Ga dangling bond with two As and one O back-bond near the Al$_2$O$_3$/Ga-terminated GaAs(001) interface, 0.8 Å into the GaAs from interface 1, the upper cation-terminated (001) face of GaAs against Al2O3, total charge 0, reaction: among the atoms of Ga• + HF, a step that breaks As-Ga, Al-O and F-H and forms Al-F | HISS + transition-state theory with a kT/h prefactor (remark: one path at one site in one model; a more direct path may be much lower; an end point may not be fully relaxed; not checked against measurements) | base-10 logarithm of the reverse rate constant (s⁻¹) including zero-point energy at 125 °C: -0.8 | base-10 logarithm of the reverse rate constant (s⁻¹) including zero-point energy at 400 °C: 5.0
an N dangling bond (backed by two Si) near the interface of Si3N4 on Si(001), 1.6 Å into the amorphous Si3N4 from interface 1, total charge 0, reaction: N-H → bare N + H in a nearby bond | HISS + transition-state theory with a kT/h prefactor (remark: one path at one site in one model; the bonds that change differ from those named; the products have a lower arrangement; not checked against measurements) | base-10 logarithm of the reverse rate constant (s⁻¹) including zero-point energy at 125 °C: 4.6 | base-10 logarithm of the reverse rate constant (s⁻¹) including zero-point energy at 400 °C: 8.2
regular Si-Si bond site near the interface in model 2 of the SiO$_2$/Si(001) stack, 1.9 Å into the Si from interface 1, total charge 0, reaction: Si-Si + HF → Si-F + H-Si | HSE06 + transition-state theory with a kT/h prefactor (remark: one path at one site in one model; an end point may not be fully relaxed; not checked against measurements) | base-10 logarithm of the reverse rate constant (s⁻¹) including zero-point energy at 125 °C: -17.3 | base-10 logarithm of the reverse rate constant (s⁻¹) including zero-point energy at 400 °C: -4.7
near-interface Si dangling bond (two C and one O back-bonds) at SiO$_2$/3C-SiC(001), 0.8 Å into the 3C-SiC from interface 1, total charge 0, reaction: Si• + H2O → Si-OH + H | r2SCAN+rVV10 + transition-state theory with a kT/h prefactor (remark: one path at one site in one model; the bonds that change differ from those named; a higher saddle may be missing; more than one step, with one saddle converged; the products have a lower arrangement; not checked against measurements) | base-10 logarithm of the reverse rate constant (s⁻¹) including zero-point energy at 125 °C: 5.1 | base-10 logarithm of the reverse rate constant (s⁻¹) including zero-point energy at 400 °C: 8.5
a Ga dangling bond (backed by three As) near the interface of Al2O3 on In0.5Ga0.5As(110), 1.2 Å into the In0.5Ga0.5As from interface 1, the upper (110) face of In0.5Ga0.5As against Al2O3, total charge +1, reaction: Ga-H → bare Ga + H in a nearby bond | HSE06 + transition-state theory with a kT/h prefactor (remark: one path at one site in one model; the bonds that change differ from those named; not checked against measurements) | base-10 logarithm of the reverse rate constant (s⁻¹) including zero-point energy at 125 °C: 10.1 | base-10 logarithm of the reverse rate constant (s⁻¹) including zero-point energy at 400 °C: 11.5
a Si dangling bond (backed by one Ge, one O and one Si) near the interface of HfO2/SiO2 on Si0.5Ge0.5(001) strained to Si, 0.4 Å into the Si0.5Ge0.5 from interface 4, the lower (001) face of Si0.5Ge0.5 against SiO2, total charge 0, reaction: Si-H + H′2 → Si-H′ + HH′ | r2SCAN+rVV10 + transition-state theory with a kT/h prefactor (remark: one path at one site in one model; the products have a lower arrangement; the same calculation in HSE06 missed its lab check) | base-10 logarithm of the reverse rate constant (s⁻¹) including zero-point energy at 125 °C: -7.2 | base-10 logarithm of the reverse rate constant (s⁻¹) including zero-point energy at 400 °C: 1.3
silicon dangling bond back-bonded to three silicon atoms near the interface of HfSiO$_4$ with Si(001), 0.6 Å into the Si from interface 1, the upper (001) face of Si against HfSiO4, total charge 0, reaction: Si• + H2S → Si-SH + H | RPBE + transition-state theory with a kT/h prefactor (remark: one path at one site in one model; a route with other bond changes is lower; the released atom ends up bonded, not free; an end point may not be fully relaxed; more than one step, with one saddle converged; not checked against measurements) | base-10 logarithm of the reverse rate constant (s⁻¹) including zero-point energy at 125 °C: 10.0 | base-10 logarithm of the reverse rate constant (s⁻¹) including zero-point energy at 400 °C: 11.4
Ge DB with Ge_2O backbonding near the Al$_2$O$_3$/Ge(001) interface, 0.9 Å into the Ge from interface 1, the upper (001) face of Ge against Al2O3, total charge 0, reaction: Ge• + HF → Ge-F + H | RPBE + transition-state theory with a kT/h prefactor (remark: one path at one site in one model; the released atom ends up bonded, not free; the products have a lower arrangement; a carrier stays in the bands, so the reacting atoms have another charge; not checked against measurements) | base-10 logarithm of the reverse rate constant (s⁻¹) including zero-point energy at 125 °C: 1.4 | base-10 logarithm of the reverse rate constant (s⁻¹) including zero-point energy at 400 °C: 6.3
Si DB with Si_2O backbonding near the Al$_2$O$_3$/Si(001) interface, 0.6 Å into the Si from interface 1, the upper (001) face of Si against Al2O3, total charge 0, reaction: Si• + H2S → Si-SH + H | HSE06 + transition-state theory with a kT/h prefactor (remark: one path at one site in one model; the bonds that change differ from those named; the released atom ends up bonded, not free; only one step of a longer route, starting from an intermediate; not checked against measurements) | base-10 logarithm of the reverse rate constant (s⁻¹) including zero-point energy at 125 °C: 10.8 | base-10 logarithm of the reverse rate constant (s⁻¹) including zero-point energy at 400 °C: 11.9
dangling bond on a Ge atom back-bonded to two Ge and one Si, near the interface between SiO$_2$ and unstrained Si$_{0.25}$Ge$_{0.75}$(001), 0.5 Å into the Si0.25Ge0.75 from interface 2, total charge 0, reaction: Ge-H + HF → Ge-F + H2 | r2SCAN+rVV10 + transition-state theory with a kT/h prefactor (remark: one path at one site in one model; the products have a lower arrangement; not checked against measurements) | base-10 logarithm of the reverse rate constant (s⁻¹) including zero-point energy at 125 °C: 0.4 | base-10 logarithm of the reverse rate constant (s⁻¹) including zero-point energy at 400 °C: 5.7
an O vacancy near the interface of monoclinic HfO2(001) on amorphous SiO2, 0.5 Å into the monoclinic HfO2 from interface 2, total charge 0, reaction: the O vacancy + H2 → 2 H on its cations | RPBE + transition-state theory with a kT/h prefactor (remark: one path at one site in one model; not checked against measurements) | base-10 logarithm of the reverse rate constant (s⁻¹) including zero-point energy at 125 °C: -16.3 | base-10 logarithm of the reverse rate constant (s⁻¹) including zero-point energy at 400 °C: -4.1
germanium dangling bond back-bonded to three germanium atoms near the interface of GeO$_2$ with Ge(001), 0.9 Å into the Ge from interface 1, total charge 0, reaction: Ge• + H2O → Ge-OH + H | r2SCAN + transition-state theory with a kT/h prefactor (remark: one path at one site in one model; the bonds that change differ from those named; the released atom ends up bonded, not free; may include a change elsewhere in the stack; not checked against measurements) | base-10 logarithm of the reverse rate constant (s⁻¹) including zero-point energy at 125 °C: 9.4 | base-10 logarithm of the reverse rate constant (s⁻¹) including zero-point energy at 400 °C: 11.1